First-principles data

compound; symmetry; functional; density [g/cm³]; mean distance to the nearest neighbour [Å]; lattice constant a [Å]; lattice constant b [Å]; lattice constant c [Å]; mean distance from the Ge site to its 2 nearest neighbours [Å]
YCaGe2; Amm2; r²SCAN; 4.856; 2.816; 3.942; 4.409; 10.79; 2.622